First-principles data

Compound, Space group, Case, Theory, Result
LaThN2, "P4/mmm, no. 123", -, r²SCAN, ρ 9.30 g cm⁻³; E_coh per atom 6.50 eV/atom; N(EF) 0.285 per eV per atom
ErNi2Sn2, "P21/m, no. 11", -, r²SCAN, ρ 9.20 g cm⁻³; decomposition energy ΔEd (compound minus competing phases) 37 meV per atom; N(EF) 0.47 per eV per atom
CsLaSe2, "R-3m, no. 166", -, r²SCAN+rVV10, formation energy from the elements -2.1 eV/atom
Eu2Cu3P4, "P-4m2, no. 115", (001) slab, RPBE, E_ads of CH3 (RPBE) 0.74 eV
LaNiF7, P21, -, r²SCAN+U, ρ 4.33 g cm⁻³
antifluorite dimagnesium plumbide, -, (311) slab, PBE, surface energy 0.5 J/m²
TbHfNi2Sb2, "P-4m2, no. 115", -, r²SCAN, average volume per atom 20 Å³ per atom
BaPdSi3, "I4mm, no. 107", -, PBE, average volume per atom 20 Å³ per atom